We ran HSE06 band edges on the r2SCAN+rVV10 line-up on a ferroelectric o-phase (Pca21) Hf0.5Zr0.5O2 (001) layer between two grounded N-terminated TiN (111) contacts (8 cation planes (ordered alloy), rock-salt TiN under strain to fit the film, abrupt single-domain interfaces, polarization taken relative to cubic fluorite, top interface missing 1/2 O per outermost cation, polarized toward the top interface) (remark: this method missed its lab check; an electrode reconstructed) and found that its electron Schottky barrier height with polarization pointing away from the interface is 2.93 eV, its electron barrier height for polarization directed toward the interface is 3.10 eV, its hole barrier Φh at the interface with negative bound polarization charge is 2.86 eV and its hole Schottky barrier height with polarization pointing toward the interface is 2.70 eV.